DFT results

Task: estimate the DFT-r2SCAN result for BaPd4In4 [I4/m].
Answer: mean Bader basin volume (Ba) 32.0 Å³, mean Bader basin volume (Pd) 25.4 Å³ and mean Bader basin volume (In) 20.8 Å³

Task: estimate the r2SCAN+U result for BaCo2(PO4)2 [R-3].
Answer: mean Bader basin volume (Ba) 24.3 Å³, mean Bader basin volume (Co) 8.7 Å³, mean Bader basin volume (P) 2.8 Å³ and mean Bader basin volume (O) 13.9 Å³

Q: What does r2SCAN+U give for PmMnO3 [Pnma]?
A: The mean Bader basin volume (Pm) is 15.2 Å³, the mean Bader basin volume (Mn) is 7.7 Å³ and the mean Bader basin volume (O) is 12.3 Å³.

Task: estimate the r2SCAN+rVV10 result for Ba3Pt2Sb3 [Cmcm].
Answer: mean Bader basin volume (Ba) 28.1 Å³, mean Bader basin volume (Pt) 30.1 Å³ and mean Bader basin volume (Sb) 35.0 Å³

Q: What does r2SCAN+rVV10 give for C10H16B2N2O2 [C2/c]?
A: The mean Bader basin volume (C) is 9.8 Å³, the mean Bader basin volume (H) is 6.6 Å³, the mean Bader basin volume (B) is 5.4 Å³, the mean Bader basin volume (O) is 15.1 Å³ and the mean Bader basin volume (N) is 13.3 Å³.

Task: estimate the DFT-r2SCAN result for NaAlF4 [P21/c].
Answer: mean Bader basin volume (Na) 8.4 Å³, mean Bader basin volume (Al) 3.0 Å³ and mean Bader basin volume (F) 14.2 Å³

Q: What does r2SCAN+U give for TlCu5V3O13 [P-1]?
A: The mean Bader basin volume (Tl) is 25.2 Å³, the mean Bader basin volume (Cu) is 9.5 Å³, the mean Bader basin volume (V) is 7.5 Å³ and the mean Bader basin volume (O) is 13.3 Å³.

Task: estimate the DFT-r2SCAN result for Li2PaUN4 [I-4m2].
Answer: mean Bader basin volume (Li) 3.6 Å³, mean Bader basin volume (Pa) 17.0 Å³, mean Bader basin volume (U) 16.5 Å³ and mean Bader basin volume (N) 17.1 Å³

Q: What does DFT-r2SCAN give for NaPr2RuO6 [P21/c]?
A: The mean Bader basin volume (Na) is 7.0 Å³, the mean Bader basin volume (Pr) is 17.0 Å³, the mean Bader basin volume (Ru) is 9.6 Å³ and the mean Bader basin volume (O) is 13.4 Å³.

Q: What does DFT-r2SCAN give for MgPd2P [Pnma]?
A: The mean Bader basin volume (Mg) is 6.0 Å³, the mean Bader basin volume (Pd) is 19.7 Å³ and the mean Bader basin volume (P) is 16.5 Å³.

Task: estimate the DFT-r2SCAN result for Ag6ZnIn3 [P21/m].
Answer: mean Bader basin volume (Ag) 18.7 Å³, mean Bader basin volume (Zn) 14.7 Å³ and mean Bader basin volume (In) 19.6 Å³

Q: What does DFT-r2SCAN give for HoPtAl [Pnma]?
A: The mean Bader basin volume (Ho) is 15.8 Å³, the mean Bader basin volume (Pt) is 33.0 Å³ and the mean Bader basin volume (Al) is 9.0 Å³.

Q: What does DFT-r2SCAN give for Pd2AgAu [R3m]?
A: The mean Bader basin volume (Pd) is 15.7 Å³, the mean Bader basin volume (Ag) is 15.6 Å³ and the mean Bader basin volume (Au) is 17.4 Å³.

Task: estimate the DFT-r2SCAN result for CaMg2Cu2Si2 [R-3m].
Answer: mean Bader basin volume (Ca) 14.2 Å³, mean Bader basin volume (Mg) 6.3 Å³, mean Bader basin volume (Cu) 20.0 Å³ and mean Bader basin volume (Si) 29.4 Å³

Q: What does r2SCAN+rVV10 give for K2CeYSe4 [P2/m]?
A: The mean Bader basin volume (K) is 21.5 Å³, the mean Bader basin volume (Ce) is 21.2 Å³, the mean Bader basin volume (Y) is 15.6 Å³ and the mean Bader basin volume (Se) is 39.8 Å³.

Task: estimate the DFT-r2SCAN result for Na3AgO2 [Ibam].
Answer: mean Bader basin volume (Na) 8.6 Å³, mean Bader basin volume (Ag) 23.7 Å³ and mean Bader basin volume (O) 18.6 Å³

Q: What does DFT-r2SCAN give for CeRu2Si2 [I4/mmm]?
A: The mean Bader basin volume (Ce) is 19.3 Å³, the mean Bader basin volume (Ru) is 19.0 Å³ and the mean Bader basin volume (Si) is 14.2 Å³.

Task: estimate the DFT-r2SCAN result for ZrVB4 [Pbam].
Answer: mean Bader basin volume (Zr) 12.0 Å³, mean Bader basin volume (V) 8.7 Å³ and mean Bader basin volume (B) 8.8 Å³

Task: estimate the DFT-r2SCAN result for Ti2Ru [Cmcm].
Answer: mean Bader basin volume (Ti) 11.7 Å³ and mean Bader basin volume (Ru) 22.1 Å³

Task: estimate the DFT-r2SCAN result for CoRh4Pt [P4/mmm].
Answer: mean Bader basin volume (Co) 10.4 Å³, mean Bader basin volume (Rh) 14.0 Å³ and mean Bader basin volume (Pt) 15.4 Å³

Task: estimate the DFT-r2SCAN result for BaTi2F11 [Ima2].
Answer: mean Bader basin volume (Ba) 24.9 Å³, mean Bader basin volume (Ti) 6.7 Å³ and mean Bader basin volume (F) 15.6 Å³

Task: estimate the r2SCAN+U result for Eu2MgNpO6 [C2/m].
Answer: mean Bader basin volume (Eu) 16.9 Å³, mean Bader basin volume (Mg) 4.7 Å³, mean Bader basin volume (Np) 14.6 Å³ and mean Bader basin volume (O) 13.8 Å³

Q: What does r2SCAN+rVV10 give for Sc4PBr6 [Pbam]?
A: The mean Bader basin volume (Sc) is 11.2 Å³, the mean Bader basin volume (P) is 27.6 Å³ and the mean Bader basin volume (Br) is 34.3 Å³.

Q: What does r2SCAN+rVV10 give for C14H19N7 [P-1]?
A: The mean Bader basin volume (C) is 10.1 Å³, the mean Bader basin volume (H) is 6.4 Å³ and the mean Bader basin volume (N) is 12.4 Å³.

Task: estimate the DFT-r2SCAN result for PdAgAuIn [F-43m].
Answer: mean Bader basin volume (Pd) 17.8 Å³, mean Bader basin volume (Ag) 16.1 Å³, mean Bader basin volume (Au) 20.2 Å³ and mean Bader basin volume (In) 15.8 Å³

Task: estimate the r2SCAN+rVV10 result for Ba2NiCuSb2 [P-6m2].
Answer: mean Bader basin volume (Ba) 28.0 Å³, mean Bader basin volume (Ni) 21.0 Å³, mean Bader basin volume (Cu) 20.3 Å³ and mean Bader basin volume (Sb) 35.9 Å³

Task: estimate the r2SCAN+U result for RbNp(PO4)2 [C2/m].
Answer: mean Bader basin volume (Rb) 28.1 Å³, mean Bader basin volume (Np) 15.2 Å³, mean Bader basin volume (P) 3.0 Å³ and mean Bader basin volume (O) 17.7 Å³

Q: What does r2SCAN+rVV10 give for C26H20B2Cl2N4O4 [P-1]?
A: The mean Bader basin volume (C) is 10.4 Å³, the mean Bader basin volume (H) is 5.4 Å³, the mean Bader basin volume (B) is 2.0 Å³, the mean Bader basin volume (O) is 18.9 Å³, the mean Bader basin volume (N) is 14.6 Å³ and the mean Bader basin volume (Cl) is 30.4 Å³.

Task: estimate the DFT-r2SCAN result for Ta5W [Cmmm].
Answer: mean Bader basin volume (Ta) 17.1 Å³ and mean Bader basin volume (W) 20.1 Å³

Task: estimate the DFT-r2SCAN result for CaCd3O4 [Pm-3m].
Answer: mean Bader basin volume (Ca) 11.0 Å³, mean Bader basin volume (Cd) 14.2 Å³ and mean Bader basin volume (O) 12.9 Å³

Q: What does r2SCAN+U give for BiFe2PaO8 [I-4m2]?
A: The mean Bader basin volume (Bi) is 12.7 Å³, the mean Bader basin volume (Fe) is 9.9 Å³, the mean Bader basin volume (Pa) is 14.7 Å³ and the mean Bader basin volume (O) is 13.9 Å³.

Task: estimate the r2SCAN+rVV10 result for BaCaSnBr6 [P42nm].
Answer: mean Bader basin volume (Ba) 28.5 Å³, mean Bader basin volume (Ca) 14.0 Å³, mean Bader basin volume (Sn) 23.9 Å³ and mean Bader basin volume (Br) 43.9 Å³